Calculated properties

## RhCo [R-3m], pressure: 4 GPa
GGA-PBEsol results
calculated band-gap energy: 0.00 eV